| Formula | Space group | Method | V/N [Å^3/atom] |
|---|---|---|---|
| monoclinic Ni$_2$CuPt$_3$Nb$_6$ | No. 12 | DFT-PBEsol | 15.0 |